{"formula": "orthorhombic BiScO4", "sg": "Cmmm", "xc": "r²SCAN", "average electron effective mass [m_0]": 0.27}